DFT results

| compound | symmetry | case | functional | softest optical mode frequency at q = 0 (negative if unstable) [cm⁻¹] |
|---|---|---|---|---|
| FeLiF₆ | P312 | - | HSE06 | 118.2 |
| C15 V₂Ta | Fd3̄m | biaxial ε_∥ = -1.6%, (111) plane | HISS | 98.28 |